Computed values

At the DFT-HSE06 level, V4Mo3W [Fmmm] shows a density of electronic states g(E) within roughly 0.4 eV on either side of the Fermi level of 0.727 states/eV per atom, a maximum phonon frequency at Γ (simulation cell) of 309.4 cm-1 and a mixing energy relative to VMo and VW in the Cmmm structure of 1.269 meV per atom.
According to DFT-PBEsol, NbWIrO9 [P3m1] has a density of electronic states g(E) within roughly 0.4 eV on either side of the Fermi level of 0.349 states/eV per atom.